## non-crystalline HfF4, ligand transfer F* + Al(C2H5)3 → C2H5* + AlF(C2H5)2, which hands C2H5 to a top Hf atom (originally bonded to 6 F), 1.39 nm² surface cell
r2SCAN+rVV10 results
remark: one site of one small amorphous model
d(C–Hf) of the new bond in the product: 2.17 Å